First-principles data

The reaction Ti(hfac)2* + Hhfac(g) → Ti(hfac)3* + H* (on O) at a top Ti atom (originally bonded to 5 O) on pristine rutile TiO2(110) (1.15 nm² cell) was studied in ωB97M-V//r2SCAN+rVV10 (remark: not checked against measurements; a state may be metastable; crowded by its periodic images; sensitive to the slab's thickness), where its reaction energy of the ligand's uptake equals -0.73 eV. Within r2SCAN meta-GGA, an O atom (bonded to 2 Ga and 1 Zn; 3.38 Å from the defect) at interstitial H (charge -1; as a hydroxyl; nearest metals Zn at 2.4 Å, Zn at 2.5 Å, Ga at 2.8 Å, Ga at 2.9 Å and Zn at 2.9 Å) in a-InGaZnO (In:Ga:Zn = 1:3:6) (remark: not checked against measurements; a learned potential made the glass; it may ionize in a larger cell; metals trap two of the electrons, and in HSE06 such forms are almost never as stable as charge +1; without the cell's charged background, about 0.2 eV higher per unit of positive charge; with the core hole its sign may differ) is found to have an initial-state O 1s binding energy relative to the average for oxygen in the defect-free film of -0.01 eV and an O 1s binding energy shift in the initial-state approximation, relative to the same atom without the defect of -0.05 eV. Within r2SCAN ΔSCF on r2SCAN+rVV10 geometries, a surface Ni atom (bonded to 4 Si, and to O of the adsorbate; 0.1 Å above the adsorbate-free surface's top heavy atom) beside intact adsorbed EtCOOH on bare NiSi(010), in the setting Pnma, whose b is the shortest axis (coverage 0.89 per nm²) (remark: its lab check passed, but had no case like this; the thin slab distorts; the surface is metastable, as it has a lower form; its calibration, in a metal, may not carry over; at best metastable, as a reacted form is lower; a bond of the surface opens) is found to have a Ni 2p3/2 core-level binding energy (CLBE, Fermi-level reference, aligned to one measured peak) of 852.83 eV. an adlayer of Cp on Si-terminated C49-TiSi2(021) (axes a < c < b) (1.9 nm² cell) was studied in rev-vdW-DF2, where its work function Φ at 0.5 nm⁻² equals 4.65 eV, its mean net charge per adsorbate from Bader analysis, coverage 0.5 per nm² equals -0.60 e, its work function Φ at 1.1 nm⁻² equals 4.40 eV, its mean net charge per adsorbate from Bader analysis, coverage 1.1 per nm² equals -0.63 e, its work function Φ at 1.6 nm⁻² equals 4.21 eV and its mean net charge per adsorbate from Bader analysis, coverage 1.6 per nm² equals -0.63 e. Within r2SCAN on a learned potential's geometries, an extra N atom in amorphous Ta4N5 (mean over cells) (remark: a learned potential made the glass; too high, as those sites weren't relaxed in DFT) is found to have a median energy of its other sites above the most stable of 3.94 eV. The H interstitial (H(i)) in diamond cubic silicon (Fd-3m, #227) (charge -1, C3v symmetry, local vibrational mode: the 2nd highest of 2, a bend or wag of H across its bond to Si, 2-fold degenerate) was studied in PBEsol at r2SCAN's lattice (remark: may depend on the cell's size and k-points), where its ω_harm equals 684 cm-1. A Br atom (bonded to Mg of the surface; accepting an H bond from O) of reacted HBr (split into Br (on Mg) and H (on O)) on MgO(100) (clean surface) (coverage 0.71 per nm²) was studied in HSE06 ΔSCF on r2SCAN+rVV10 geometries (remark: not checked against measurements; other products may be lower), where its Br 3d5/2 binding energy shift relative to Br bonded to H in gas-phase HBr equals -5.04 eV. A Zn atom (bonded to 4 O and 1 H; to 4 O without the defect; 1.91 Å from the defect) at an O vacancy holding one H (charge -1; as H on metal; the missing O was bonded to 2 Ga and 1 Zn; nearest metals Ga at 1.9 Å, Zn at 1.9 Å, Ga at 2.4 Å, Zn at 3.2 Å and Ga at 3.3 Å) in amorphous oxide of Ga and Zn in the atomic ratio 1:1 was studied in r2SCAN meta-GGA (remark: such values missed their lab check; a learned potential made the glass; metals trap two of the electrons, and in HSE06 such forms are almost never as stable as charge +1), where its electric quadrupole interaction constant C_Q(⁶⁷Zn) equals -23.3 MHz and its asymmetry parameter η of the electric field gradient tensor equals 0.85. A C atom (in C2H6B; bonded to 3 H and B, and to Ir of the surface) of reacted BMe3 (split into C2H6B (on Ir) and CH3 (on Ir)) on bare Ir(111) (coverage 0.98 per nm²) was studied in r2SCAN ΔSCF on r2SCAN+rVV10 geometries (remark: not checked against measurements; other products may be lower), where its core-level C 1s binding-energy shift (relative to C bonded to 3 H and B in gaseous BMe3, after adding the adsorbate-free surface's work function) equals -0.85 eV, its initial-state part of the C 1s shift (relative to C bonded to 3 H and B in gaseous BMe3, after adding the adsorbate-free surface's work function) equals 2.22 eV and its final-state (screening) part of the C 1s shift (relative to C bonded to 3 H and B in gaseous BMe3, after adding the adsorbate-free surface's work function) equals -3.07 eV. TiCl4 adsorbed on Cu2O(100) with 5.6 bridging OH per nm² (a model of copper's native oxide) (1.43 nm² cell) was studied in rev-vdW-DF2//r2SCAN+rVV10 (remark: not checked against measurements; includes a rearrangement of the surface), where its molecular E_ads, negative for exothermic adsorption equals -0.93 eV. Within HSE06 on r2SCAN geometries, an O atom (bonded to 2 In and 1 Ga; to 2 In, 1 Ga and 1 Zn without the defect; 3.25 Å from the defect) at interstitial H (charge -1; as a hydroxyl; nearest metals Ga at 2.4 Å, In at 2.7 Å, Ga at 2.7 Å, In at 2.9 Å and Ga at 3.2 Å) in amorphous InGaZnO4 (cooled at 3 K/ps) (remark: such values missed their lab check; a learned potential made the glass; it may ionize in a larger cell; metals trap two of the electrons, and in HSE06 such forms are almost never as stable as charge +1) is found to have a nuclear quadrupole coupling constant C_Q of ¹⁷O of 4.87 MHz. near-interfacial oxygen vacancy in the Al2O3/Ge(001) system (1.4 Å into the amorphous Al2O3 from interface 1, the upper (001) face of Ge against Al2O3, at a site bonded to 1 Al + 1 Ge) was studied in TASK (remark: one site in one model; includes a wider rearrangement of the stack; the carrier is trapped on other atoms nearby; not converged with the cell's size; a lower structure may be missing; the same calculation in HSE06 missed its lab check), where its effective correlation energy U (negative for negative-U behavior), charge state +1 equals -1.41 eV. Within RPBE//r2SCAN+rVV10, the reaction Al(NH3)2* + 3 F* → AlF3(NH3)2(g) at the added Al atom (originally bonded to 5 F) on α-AlF3 (01-12) surface with one additional AlF3 unit on it (1.92 nm² cell) (remark: not checked against measurements; a state may be metastable) is found to have an etch product desorption energy of 1.70 eV. Within r2SCAN ΔSCF on r2SCAN+rVV10 geometries, a surface Hf atom (bonded to 5 O, and to F of the adsorbate; 1.1 Å below the adsorbate-free surface's top heavy atom) beside reacted F2 (split into 2 × F (on Hf)) on clean monoclinic HfO2(-111) slab (coverage 0.76 per nm²) (remark: its lab check passed, but had no case like this; other products may be lower; less sure for a transition metal in a compound) is found to have a ΔBE(Hf 4f7/2) vs. the substrate peak of 0.23 eV, a Hf 4f7/2 CLS in the initial-state approximation, relative to the substrate peak of 0.01 eV and a final-state term of ΔE_B(Hf 4f7/2) relative to the substrate peak of 0.22 eV. Within r2SCAN meta-GGA, a Ru(0001)/a-SiO2/Ru(0001) stack with 1.1 additional O atoms per nm² (interface 2) (remark: one small model of the interface; the same calculation in HSE06 failed its lab check) is found to have a barrier for electron emission from the metal Fermi level to the oxide conduction band edge of 2.99 eV. the gas-phase reaction SeH2 + H2O → SeH(OH) + H2 was studied in PBE0-D3(BJ) (remark: not checked against measurements; the barrier from the reactants' complex may be much higher), where its single-step enthalpy barrier at 298 K from separated reactants equals 354.6 kJ mol⁻¹ and its Eyring activation entropy of one step at 298 K and 1 bar, with separated reactants as reference equals -128 J/(mol K). an K atom inserted into amorphous Zr2Al2O7 (charge +1, mean over cells) was studied in DD-PBE0 on r2SCAN geometries (remark: not checked against measurements; a learned potential made the glass; a lower path may be missing), where its barrier to diffuse 10 Å from its lowest-energy site equals 3.83 eV. Within transition-state theory on r2SCAN+rVV10, the reaction AsH3 → AsH2* + H* (with the H going to the surface's N, opening one of the surface's Si-N bonds) on amorphous Si3N4 with 4.3 NH2 and 4.3 NH per nm² (1.16 nm² cell, gas at 10 Pa) (remark: this method missed its lab check on sticking probabilities; its edge-sharing tetrahedra may be unusually reactive; one patch of a glass that a learned potential made; the product can fall back, so it assumes a further step that takes 1 s; the slab has a lower form) is found to have a log₁₀ of the net reaction rate per surface site (s⁻¹) at 150 °C, side reactions ignored of -11.8, a log₁₀ of the net reaction rate per surface site (s⁻¹) at 250 °C, side reactions ignored of -11.8, a log₁₀ of the net reaction rate per surface site (s⁻¹) at 350 °C, side reactions ignored of -11.7 and a log₁₀ of the net reaction rate per surface site (s⁻¹) at 450 °C, side reactions ignored of -11.7. Within r2SCAN meta-GGA, C-site Cl (ClC) in 4H-silicon carbide (in its lowest form at each charge) (remark: the spin is unsure; not checked against measurements) is found to have a ΔV_rel (q = +1, E_F = E_V) of 12.0 Å3, a relaxation volume in charge state +1 with the Fermi level at the conduction band minimum of 12.4 Å3, a slope of defect formation energy vs. (001) biaxial tensile strain, charge state +1, Fermi level at VBM of -377 meV/%, a strain sensitivity of the defect formation energy under [100] uniaxial tensile stress, signed minimum over orientations (q = +1, Fermi level at VBM) of -163 meV/% and a max. dE_f/dε over orientations (uniaxial stress ∥ [100], tensile ε > 0, q = +1, E_F = E_VBM) of -125 meV/%. the gas-phase ligand exchange Ru(Me-amd)2(CO)2 + AlH3 → RuH(Me-amd)(CO)2 + AlH2(Me-amd) (Me-amd: N,N'-dimethylacetamidinate) was studied in PW6B95-D3(BJ)//ωB97X-D3(BJ) (ωB97X-V for some structures) (remark: not checked against measurements), where its enthalpy change of the reaction at 298 K equals -135.8 kJ mol⁻¹. the gas-phase protolysis SiH(CH3)3 + HCl → SiCl(CH3)3 + H2 was studied in ωB97X-D3(BJ), where its S(TS) − S(separated reactants) at 298 K and 1 bar on the singlet spin surface equals -138.0 J/(mol K) and its ΔZPE‡ (singlet, relative to separated reactants) equals 3.8 kJ mol⁻¹. OAc neutral loss (Ru(OAc)2⁻ → Ru(OAc)⁻, gas phase) was studied in ωB97M-V//ωB97X-D3(BJ) (remark: not checked against measurements), where its energy change on dissociation at 0 K equals 4.85 eV. the reaction Cu(cyclo[CH2CH2CHCHCH2CHCHCH])* → Cu* + cyclo[CH2CH2CHCHCH2CHCHCH]* on Al-terminated θ-CuAl2(001) was studied in r2SCAN+rVV10//rev-vdW-DF2 (remark: the same calculation in rev-vdW-DF2 missed its lab check; the saddle has no imaginary mode on a rigid slab; the surface itself rearranges), where its forward activation barrier from the adsorbed reactant equals 0.58 eV. Within B3LYP-D4/C-PCM, the first transition state in the aqueous cleavage of the Si-N bond of Si(NHSiH3)(NH2)2-NH2 (a cluster model of silicon nitride) by H3PO4 (3 further explicit waters, etchant at 1 mol/L, associative path; at this point: Si-O forms) is found to have a Si–N_LG distance (LG: leaving group) of 1.883 Å, an imaginary frequency magnitude of 95 cm-1, a r(Si–O, forming) of 2.419 Å and an angle θ between the incipient bond and the bond to the leaving group (LG) of 166 deg. Within scalar-relativistic r2SCAN, an isolated system of one neutral aluminum atom and one neutral gold atom (lowest electronic state found, the interaction energy over the bare nuclei's repulsion) (remark: not checked against measurements) is found to have a screening function χ at an internuclear separation of 1.2 Å of 0.00394, a screening function χ at an internuclear separation of 1.3 Å of 0.00264, a screening function χ at an internuclear separation of 1.4 Å of 0.00172, a screening function χ at an internuclear separation of 1.5 Å of 0.00105, a screening function χ at an internuclear separation of 1.6 Å of 0.000564 and a screening function χ at an internuclear separation of 1.8 Å of -4.94e-05. Within rev-vdW-DF2, CH3CH2C adsorbed on an aluminum-terminated γ-TiAl(110) slab is found to have a q_Bader(ads) of -1.80 e, an adsorption-induced work function shift Δφ for a surface area of 1.37 nm² per adsorbate of -0.24 eV and a highest adsorbate normal-mode frequency (harmonic approximation) of 3005 cm-1. the reaction MoF6(g) + 3/4 Si2Cl6(g) + 9/4 H2(g) → Mo(s) + 3/2 SiF4(g) + 9/2 HCl(g) was studied in optB88-vdW//rev-vdW-DF2 (remark: this method missed its lab check, putting depositions too far uphill), where its reaction energy (electronic) equals -2.48 eV, its Gibbs reaction energy at 200 °C, all gases at 1 bar each equals -3.86 eV, its Gibbs reaction energy at 300 °C, all gases at 1 bar each equals -4.15 eV and its Gibbs reaction energy at 400 °C, all gases at 1 bar each equals -4.43 eV. the gas-phase ion-pair formation e⁻ + TeO2(OH)2 → TeO2(OH)⁺ (rearranged) + OH⁻ + e⁻ was studied in B2GP-PLYP-D3(BJ)//ωB97X-D3(BJ) (remark: not checked against measurements), where its 0 K thermochemical limit for the reaction equals 10.38 eV. Within HSE06 on r2SCAN geometries, an O atom (bonded to 1 Ga and 3 Zn at 1.89 to 2.06 Å) in amorphous Ga-Zn oxide (Ga:Zn = 1:2) (defect-free, quenched sample 1) (remark: such values missed their lab check; a learned potential made the glass) is found to have a nuclear quadrupole coupling constant C_Q of ¹⁷O of -2.47 MHz. the reaction SiBr2Cl* → SiBrCl* + Br* on Si-terminated tetragonal MoSi2(112) was studied in rev-vdW-DF2, where its Si-Br separation at the saddle point for the dissociating bond equals 2.78 Å, its ν‡ (magnitude of the imaginary frequency, fixed slab) equals 7 cm-1, its q_ads(TS), net Bader charge equals -0.60 e and its zero-point energy correction to the forward activation energy equals -0.02 eV. Within HSE06+rVV10 on r2SCAN+rVV10 geometries, isolated Pt atom on defective free-standing ML InSe (one V_Se, upper face) (where it lands from above, in a periodic sheet of 63 atoms) is found to have an E_HOMO vs. vacuum level on the side with the atom of -6.46 eV and a lowest unoccupied level relative to vacuum on the atom side of -3.94 eV. the reaction SiCl2CH3* → CH3* + SiCl2* on Si-terminated MnP-type RhSi(011) (axes b < a < c) was studied in optB88-vdW//rev-vdW-DF2 (remark: not checked against measurements), where its ΔE_rxn (species adsorbed separately) equals -0.49 eV.